Q: What does ωB97X-D3(BJ) give for gaseous MoO2Cl2(AsH3)⁺ (doublet, cation of: (arsine)dichlorodioxomolybdenum)?
A: The smallest As-Mo-O angle is 25 degrees, the largest As-Mo-O angle is 81 degrees, the Cl-Mo-Cl angle is 112 degrees, the smallest Cl-Mo-O angle is 109 degrees, the largest Cl-Mo-O angle is 110 degrees and the O-Mo-O angle is 106 degrees.